Computed values

At the r²SCAN+U level, La2Cu(SeO3)4 (P21/c) shows a calculated density of 4.70 g/cm³ and an energy relative to the most stable decomposition products of -20 meV atom⁻¹.

At the r²SCAN level, a TcO2(110) slab (P42/mnm) shows a workfunction of 5.49 eV.

According to r²SCAN+U, ZnNi2ZrO5 (Pmma) has a calculated density of 5.87 g/cm³ and an energy relative to the most stable decomposition products of 70 meV atom⁻¹.

According to r²SCAN, FeGaGe2 (C2/m) (remark: the magnetic order is undecided) has a maximum magnetic moment on an individual atom of 2.33 Bohr magnetons, a magnetic polarization J of 0.00 T and a magnitude of the spin polarization at the Fermi level of 0.00 %.

According to r²SCAN+rVV10, WO3(NO)(NO3) (Cm) has a net magnetization of 0.00 μB per atom.

According to r²SCAN, Mg2Sc2O5 (Pbam) has a calculated density of 3.78 g/cm³, an energy relative to the most stable decomposition products of 103 meV atom⁻¹ and an E_coh of 6.22 eV/atom.

At the evGW0 level, Si2B11P (Cm) shows a calculated energy band gap of 2.96 eV.

According to r²SCAN, Li4MoO5 (P-1) has a K0 of 87 GPa.

At the r²SCAN level, ScGeNbO6 (C2/c) shows a formation energy from the elements of -2.51 eV/atom.

At the r²SCAN level, Ba2SmMgN3 (Cm) shows a formation energy from the elements of -0.95 eV/atom.

According to r²SCAN, TaC (P63/mmc) (spin-restricted) has a calculated density of 14.44 g/cm³, an E_coh of 8.45 eV/atom and a DOS(EF) of 0.332 per eV per atom. Experiment gives TaC (B1, Fm-3m) a cohesive energy of 1635 kJ/mol. Experiment gives TaC (rock-salt (B1), Fm-3m) a density of 14.53 g/cm³ (X-ray diffraction).

At the r²SCAN+U level, YNiO2 (C2/m) shows a maximum magnetic moment on an individual atom of 0.94 Bohr magnetons, a magnetic polarization J of 0.00 T and an energy by which FM order is favored over the best competing order of -4 meV per magnetic atom.